Computed values

| Compound | Space group | Case | Functional | Remark | Result |
|---|---|---|---|---|---|
| MgCl2(10-14) surface | - | reaction Mg(TMEDA)* + 2 Cl* → Mg vacancy + MgCl2(TMEDA)(g) (TMEDA = tetramethylethylenediamine) at a top Mg atom (originally bonded to 5 Cl), in-plane supercell area: 1.56 nm2 | rev-vdW-DF2//r2SCAN+rVV10 | not checked against measurements | desorption energy of the etch product 2.35 eV |
| clean Ru(0001) surface | - | tetrakis(ethylmethylamido)hafnium adsorbed on a full inhibitor layer of 3-hexyne (bound by hexyne → C6H9* + ½ H2; 3.2 per nm²), 1.57 nm² periodic slab model | rev-vdW-DF2//r2SCAN+rVV10 | not checked against measurements | molecular adsorption energy (negative if bound) -0.70 eV |
| diamond cubic silicon | Fd-3m, No. 227 | interstitial niobium (Nb_i), spin-polarized, total moment 3 μB at charge state +2 and 2 μB at charge state +1 | DD-r2SCAN + one-dimensional multiphonon theory with HSE06 coupling | such values missed their lab check badly, and real capture can be far faster | direct multiphonon capture cross-section at 300 K (hole capture at charge +1) 1.3e-17 cm² |
| alpha-quartz SiO2 | P3221 | Sn on Si's site next to a vacancy of O, net spin 1 μB at charge -1 and 0 μB at charge -2 | DD-r2SCAN | the same atoms are lower as another defect; such values missed their lab check | relaxation energy (charge -1, from the geometry of charge -2) 1.37 eV; Huang Rhys factor (charge -1, from the geometry of charge -2) 52; effective phonon energy (charge -1, along the -1/-2 configuration coordinate) 21 meV; relaxation energy (charge -2, from the geometry of charge -1) 1.44 eV; Huang Rhys factor (charge -2, from the geometry of charge -1) 49; effective phonon energy (charge -2, along the -1/-2 configuration coordinate) 24 meV |
| the gas-phase dissociative electron attachment e⁻ + SnHMe2 → SnMe2 + H⁻ | - | - | CCSD(T)//ωB97X-D3(BJ) | not checked against measurements | thermochemical threshold energy at 0 K 1.20 eV |
| CH3CH2CH2CH2 adsorbed on Al-terminated γ-TiAl(110) | - | - | optB88-vdW//rev-vdW-DF2 | the same calculation in rev-vdW-DF2 missed its lab check | formation energy (against CH4(g) and H2(g)) 2.29 eV |
| free pair of neutral nitrogen and selenium atoms | - | lowest-lying state found, classical elastic scattering, repulsive part of the interaction, N initially at rest, vs. Se lab kinetic energy | scalar-relativistic r2SCAN | not checked against measurements | nuclear stopping cross section (at 664 eV) 417 eV Å²; nuclear stopping cross section (at 1991 eV) 720 eV Å²; nuclear stopping cross section (at 6638 eV) 1100 eV Å²; nuclear stopping cross section (at 19914 eV) 1450 eV Å² |
| 2H-tungsten diselenide | P6_3/mmc, No. 194 | interstitial platinum (Pt_i), growth conditions chosen to minimise the dopant's formation energy, Pt chemical potential -0.19 eV referenced to the element | r2SCAN+rVV10 with HSE06 band edges | a lower state may be missing; not checked against measurements | formation energy with Fermi level at valence band top (charge 0) 2.45 eV; formation energy with Fermi level in mid gap 2.45 eV |
| hydroxylated m-ZrO2(-111), bridging OH coverage 4.5 nm⁻² | - | tetrakis(dimethylamido)hafnium adsorbed on a full inhibitor layer of aniline (bound by aniline + OH* → C6H6N* + H2O; 2.3 per nm²), 1.33 nm² periodic slab model | transition-state theory on ωB97M-V//r2SCAN+rVV10 | not checked against measurements; it binds more strongly between the inhibitors; rates may be too high at low temperature; with estimated vibrations | Arrhenius activation energy of molecular desorption (250 °C) 0.97 eV; log10 of the rate constant of molecular desorption in s⁻¹ (150 °C) 7.5; log10 of the rate constant of molecular desorption in s⁻¹ (250 °C) 9.7; log10 of the rate constant of molecular desorption in s⁻¹ (350 °C) 11.2 |
| short-circuited W(110)/Hf0.5Zr0.5O2(001)/W(110) capacitor with a polar Pca2_1 film | - | 8 cation planes thick, ordered alloy, bcc W strained to fit the film, abrupt single-domain model, polarization counted from cubic fluorite, with 1/2 N added for each outermost cation at its top interface, polarized away from the top interface, at the interface that the polarization points away from | r2SCAN+rVV10 | not checked against measurements | greatest height of the film's O beyond its outermost cations 1.62 Å |
| gaseous SiMe3(NCO) | - | name: (isocyanato)trimethylsilane | ωB97M-V//ωB97X-D3(BJ) | the ion is at best metastable | C 2p share of the extra electron's orbital in the relaxed anion 28 %; N 2p share of the extra electron's orbital in the relaxed anion 20 %; O 2p share of the extra electron's orbital in the relaxed anion 20 %; C 2s share of the extra electron's orbital in the relaxed anion 14 %; share of the extra electron's orbital in the relaxed anion that lies outside the free atoms' occupied shells 14 %; root-mean-square radius of the extra electron's orbital in the relaxed anion 1.8 Å |
| sinoite (disilicon dinitride oxide) | - | complex of carbon on the nitrogen site and a nitrogen vacancy defect (CN–VN), charge +3, spin 1/2, about C1 symmetry, nucleus: C with 3 Si at 1.75 to 1.85 Å, part of the defect and with the most spin | r2SCAN on HSE06 geometries | in a test radical the isotropic part was over 25% off the all-electron value | isotropic ¹³C hyperfine coupling a 125 MHz; axial ¹³C hyperfine coupling b (A∥ = a + 2b) 68.9 MHz |
| (2×1)-reconstructed Si0.5Ge0.5(100) surface with each dimer atom terminated by one hydrogen atom | - | etch step (*Ge)(*GeH)(*Si)SiH + H2O(g) → (*GeH)(*Si)SiH(OH) + *GeH (H2O breaking the Si-Ge back bond), reacting Si initially bonded to H (1.49 Å), Si (2.36 Å), Ge (2.40 Å) and Ge (2.45 Å), breaking the 2.40 Å bond, cell area 1.22 nm² | HSE06-D3(BJ)//r2SCAN+rVV10 with a ωB97M-V cluster correction | not checked against measurements; one random arrangement of the alloy | adsorption energy before reaction (negative if bound) -0.25 eV; reaction energy (from the separated reactants to the product) 0.05 eV |
| gaseous MoO(OH) | - | name: hydroxooxomolybdenum | ωB97X-D3(BJ) | - | harmonic wavenumber (mode 1 of 6 in ascending order) 177 cm-1; harmonic wavenumber (mode 2 of 6 in ascending order) 448 cm-1; harmonic wavenumber (mode 3 of 6 in ascending order) 540 cm-1; harmonic wavenumber (mode 4 of 6 in ascending order) 712 cm-1; harmonic wavenumber (mode 5 of 6 in ascending order) 1046 cm-1; harmonic wavenumber (mode 6 of 6 in ascending order) 3955 cm-1 |
| surface reaction CH2OH(ads) → HCHO(ads) + H(ads) on C49-TiSi2(021) with Si termination (lattice parameters a < c < b) | - | - | harmonic transition-state theory on optB88-vdW//rev-vdW-DF2 | the same calculation in rev-vdW-DF2 missed its lab check on barriers | log10 of the forward rate constant in s⁻¹ (200 °C) 7.4; log10 of the forward rate constant in s⁻¹ (300 °C) 8.4; log10 of the forward rate constant in s⁻¹ (400 °C) 9.1 |
| amorphous 4:1:1 indium-gallium-zinc oxide | - | Zn atom (bonded to 5 O at 1.97 to 2.28 Å), quenched, defect-free, sample ID 4 | DFT (r2SCAN) | such values missed their lab check; a learned potential made the glass | quadrupole coupling C_Q of ⁶⁷Zn -17.9 MHz; field-gradient asymmetry η 0.80 |